First-principles data

[HSE06] Mo4W3Ta (No. 47), neutral V_W (site 1 of 2), 32-atom supercell, referenced to the pure elements (remark: doubtful: it includes the strain energy of another functional's geometry): E_form = 4.6 eV
[HSE06] Y2ScAu2 (P4/mbm), neutral O interstitial, 30-atom cell, from the pure elements (remark: doubtful: it includes the strain energy of another functional's geometry): E_form = -6.1 eV